First-principles data

With optB88-vdW, we obtain for a neutral W-on-Ta antisite defect (W_Ta) in TaWGeSi3 (P4mm) (24-atom supercell) a DOS within ~0.4 eV of EF of 0.244 states/eV per atom.